Q: What does HSE give for a V_O–2H complex near the a-SiO2/β-Ga2O3(-201) interface (1.0 Å into the β-Ga2O3 from interface 1) (remark: one site in one model; a metastable level; includes a wider rearrangement of the stack; its depth differs with its charge; this method missed its lab check)?
A: The thermodynamic transition level ε(+2/+1) relative to the β-Ga2O3 VBM is 3.96 eV and the thermodynamic transition level ε(+1/0) relative to the β-Ga2O3 VBM is 2.72 eV.

Task: estimate the HSE result for an O vacancy near the interface of amorphous Al2O3 on β-Ga2O3(-201) (1.4 Å into the amorphous Al2O3 from interface 1, at a site bonded to 3 Al) (remark: one site in one model; a metastable level; this method missed its lab check).
Answer: thermodynamic transition level ε(+1/0) relative to the β-Ga2O3 VBM 3.50 eV, transition level below conduction band of β-Ga2O3 (+1/0) 0.70 eV, +1/0 trap level above the valence band edge of amorphous Al2O3 2.82 eV and CTL (+1/0) depth below the a-Al2O3 CBM 2.62 eV